Within r2SCAN meta-GGA, F on O's site in amorphous In-Ga-Zn oxide (In:Ga:Zn = 1:3:2) (charge -1, as a fluoride ion, with two electrons trapped near it, with F bonded to Ga at 1.94 Å, Zn at 2.10 Å) (remark: a learned potential made the glass; the ion has left its site, so it's more like an interstitial near a neutral vacancy) is found to have a highest defect-mode frequency in the harmonic, fixed-host approximation of 385 1/cm and a Bader charge q_Bader of that F of -0.81 e.
F interstitial in amorphous Ga-Zn-O (Ga:Zn = 5:1) (q = -1, Ga–F–Ga bridging fluoride, bond lengths 1.98 and 2.06 Å) was studied in r2SCAN meta-GGA (remark: a learned potential made the glass), where its highest defect-mode frequency in the harmonic, fixed-host approximation equals 382 1/cm and its Bader charge q_Bader of that F equals -0.80 e.
N_O in amorphous In-Ga-Zn-O (In:Ga:Zn = 2:2:1) (charge -1, as a nitride ion, with N bonded to Ga at 1.85 Å, Ga at 1.88 Å, In at 2.12 Å) was studied in r2SCAN meta-GGA (remark: a learned potential made the glass), where its highest defect-mode frequency in the harmonic, fixed-host approximation equals 749 1/cm and its Bader charge q_Bader of that N equals -1.57 e.
interstitial F in amorphous In-Ga-Zn oxide (In:Ga:Zn = 5:1:3) (charge -1, as a fluoride ion, with F bonded to Zn at 2.00 Å, In at 2.24 Å, In at 2.57 Å) was studied in r2SCAN meta-GGA (remark: a learned potential made the glass), where its highest defect-mode frequency in the harmonic, fixed-host approximation equals 358 1/cm and its Bader charge q_Bader of that F equals -0.80 e.
F_i in low-density a-InGaZnO4 (ρ = 5.53 g/cm³) (total charge -1, fluoride configuration, F forming a 2.04 Å bond to Ga and a 2.31 Å bond to In) was studied in r2SCAN meta-GGA (remark: a learned potential made the glass), where its highest defect-mode frequency in the harmonic, fixed-host approximation equals 310 1/cm and its Bader charge q_Bader of that F equals -0.81 e.
interstitial oxygen in amorphous indium gallium zinc oxide (In:Ga:Zn = 2:1:2) (charge -2, as an oxide ion, with O bonded to Zn at 2.06 Å, In at 2.09 Å, Ga at 2.11 Å, In at 2.26 Å) was studied in r2SCAN meta-GGA (remark: a learned potential made the glass), where its highest defect-mode frequency in the harmonic, fixed-host approximation equals 529 1/cm and its Bader charge q_Bader of that O equals -1.30 e.
F on O's site in amorphous In-Zn oxide (In:Zn = 5:1) (charge -1, as a fluoride ion, with two electrons trapped near it, with F bonded to Zn at 2.13 Å, In at 2.42 Å, In at 2.43 Å, In at 2.59 Å) was studied in r2SCAN meta-GGA (remark: a learned potential made the glass; in a larger cell the conduction band may take its electrons), where its highest defect-mode frequency in the harmonic, fixed-host approximation equals 272 1/cm and its Bader charge q_Bader of that F equals -0.82 e.
Within r2SCAN meta-GGA, N_O in amorphous In-Ga-Zn-O (In:Ga:Zn = 5:1:6) (charge -1, as a nitride ion, with N bonded to In at 2.06 Å, In at 2.11 Å, In at 2.17 Å, In at 2.22 Å) (remark: a learned potential made the glass) is found to have a highest defect-mode frequency in the harmonic, fixed-host approximation of 621 1/cm and a Bader charge q_Bader of that N of -1.47 e.
Within r2SCAN meta-GGA, interstitial F in amorphous In-Ga-Zn oxide (In:Ga:Zn = 1:4:1) (charge -1, as a fluoride ion, with F bonded to Ga at 1.99 Å, Zn at 2.08 Å, Ga at 2.29 Å) (remark: a learned potential made the glass) is found to have a highest defect-mode frequency in the harmonic, fixed-host approximation of 372 1/cm and a Bader charge q_Bader of that F of -0.81 e.
Within r2SCAN meta-GGA, F on O's site in amorphous In-Ga oxide (In:Ga = 1:5) (charge +1, as a fluoride ion, with F bonded to Ga at 1.89 Å, Ga at 2.20 Å) (remark: a learned potential made the glass) is found to have a highest defect-mode frequency in the harmonic, fixed-host approximation of 424 1/cm and a Bader charge q_Bader of that F of -0.80 e.
Cl_O in amorphous In-Ga-Zn-O (In:Ga:Zn = 2:1:1) (charge +1, as a chloride ion, with Cl bonded to Zn at 2.29 Å, In at 2.40 Å, Zn at 2.49 Å) was studied in r2SCAN meta-GGA (remark: a learned potential made the glass), where its highest defect-mode frequency in the harmonic, fixed-host approximation equals 346 1/cm and its Bader charge q_Bader of that Cl equals -0.64 e.
Within r2SCAN meta-GGA, F_O in amorphous In-Ga-Zn-O (In:Ga:Zn = 1:3:6) (charge -1, as a fluoride ion, with two electrons trapped near it, with F bonded to Zn at 2.01 Å, Zn at 2.14 Å, In at 2.53 Å) (remark: a learned potential made the glass; in a larger cell the conduction band may take its electrons; the ion has left its site, so it's more like an interstitial near a neutral vacancy) is found to have a highest defect-mode frequency in the harmonic, fixed-host approximation of 368 1/cm and a Bader charge q_Bader of that F of -0.81 e.
F_O in amorphous In-Ga-Zn-O (In:Ga:Zn = 1:1:4) (charge -1, as a fluoride ion, with two electrons trapped near it, with F bonded to Ga at 1.88 Å, Zn at 2.08 Å, In at 2.58 Å) was studied in r2SCAN meta-GGA (remark: a learned potential made the glass; in a larger cell the conduction band may take its electrons), where its highest defect-mode frequency in the harmonic, fixed-host approximation equals 437 1/cm and its Bader charge q_Bader of that F equals -0.81 e.
Within r2SCAN meta-GGA, one added water molecule (whole or as two hydroxyls) in amorphous In-Ga-Zn oxide (In:Ga:Zn = 1:2:1) (charge 0, as two hydroxyls, with O bonded to Ga at 1.92 Å, Ga at 2.03 Å, and O bonded to Ga at 1.92 Å, Ga at 2.03 Å) (remark: a learned potential made the glass) is found to have a highest defect-mode frequency in the harmonic, fixed-host approximation of 3606 1/cm and an average Bader effective charge of the O in question of -1.29 e.
N_O in amorphous In-Ga-Zn-O (In:Ga:Zn = 3:1:2) (charge -1, as a nitride ion, with N bonded to In at 2.06 Å, In at 2.11 Å, In at 2.13 Å, In at 2.22 Å) was studied in r2SCAN meta-GGA (remark: a learned potential made the glass), where its highest defect-mode frequency in the harmonic, fixed-host approximation equals 700 1/cm and its Bader charge q_Bader of that N equals -1.51 e.
Within r2SCAN meta-GGA, interstitial oxygen in amorphous indium gallium zinc oxide (In:Ga:Zn = 3:1:1) (charge -2, as an oxide ion, with O bonded to Ga at 1.83 Å, In at 2.11 Å, In at 2.22 Å, Zn at 2.41 Å) (remark: a learned potential made the glass) is found to have a highest defect-mode frequency in the harmonic, fixed-host approximation of 696 1/cm and a Bader charge q_Bader of that O of -1.30 e.
Within r2SCAN meta-GGA, Cl_O in amorphous In-Ga-Zn-O (In:Ga:Zn = 3:2:1) (charge -1, as a chloride ion, with two electrons trapped near it, with Cl bonded to Ga at 2.65 Å, In at 2.81 Å, In at 2.89 Å) (remark: a learned potential made the glass; the ion has left its site, so it's more like an interstitial near a neutral vacancy; in a larger cell the conduction band may take its electrons) is found to have a highest defect-mode frequency in the harmonic, fixed-host approximation of 221 1/cm and a Bader charge q_Bader of that Cl of -0.72 e.
Within r2SCAN meta-GGA, interstitial chlorine in amorphous indium gallium zinc oxide (In:Ga:Zn = 2:3:1) (charge -1, as a chloride ion, with Cl bonded to In at 2.56 Å, In at 2.74 Å) (remark: a learned potential made the glass) is found to have a highest defect-mode frequency in the harmonic, fixed-host approximation of 246 1/cm and a Bader charge q_Bader of that Cl of -0.68 e.
Within r2SCAN meta-GGA, interstitial F in amorphous In-Ga-Zn oxide (In:Ga:Zn = 2:1:3) (charge -1, as a fluoride ion, with F bonded to Zn at 1.97 Å, Zn at 2.05 Å, Zn at 2.45 Å) (remark: a learned potential made the glass) is found to have a highest defect-mode frequency in the harmonic, fixed-host approximation of 400 1/cm and a Bader charge q_Bader of that F of -0.80 e.
Within r2SCAN meta-GGA, F interstitial in amorphous In-Ga-O (In:Ga = 2:1) (charge state -1, fluoride ion, F–In bond lengths 2.09, 2.40 and 2.41 Å) (remark: a learned potential made the glass) is found to have a highest defect-mode frequency in the harmonic, fixed-host approximation of 419 1/cm and a Bader charge q_Bader of that F of -0.80 e.
interstitial O in amorphous Ga-Zn oxide (Ga:Zn = 2:1) (charge -2, as an oxide ion, with O bonded to Ga at 1.85 Å, Ga at 2.01 Å, Ga at 2.06 Å, Ga at 2.07 Å) was studied in r2SCAN meta-GGA (remark: a learned potential made the glass), where its highest defect-mode frequency in the harmonic, fixed-host approximation equals 643 1/cm and its Bader charge q_Bader of that O equals -1.34 e.
Within r2SCAN meta-GGA, F_O in amorphous In-Ga-Zn-O (In:Ga:Zn = 4:1:1) (charge state +1, fluoride ion, F–In bond lengths 2.23, 2.29 and 2.30 Å) (remark: a learned potential made the glass) is found to have a highest defect-mode frequency in the harmonic, fixed-host approximation of 317 1/cm and a Bader charge q_Bader of that F of -0.79 e.
F interstitial in amorphous In-Ga-O (In:Ga = 3:1) (q = -1, fluoride, d(F–Ga) = 2.02 Å, d(F–In) = 2.40 Å, 2.43 Å) was studied in r2SCAN meta-GGA (remark: a learned potential made the glass), where its highest defect-mode frequency in the harmonic, fixed-host approximation equals 329 1/cm and its Bader charge q_Bader of that F equals -0.80 e.
substitutional F on the O site in amorphous Ga-Zn-O (Ga:Zn = 1:1) (charge -1, as a fluoride ion, with two electrons trapped near it, with F bonded to Ga at 1.86 Å, Ga at 1.93 Å) was studied in r2SCAN meta-GGA (remark: a learned potential made the glass), where its highest defect-mode frequency in the harmonic, fixed-host approximation equals 502 1/cm and its Bader charge q_Bader of that F equals -0.79 e.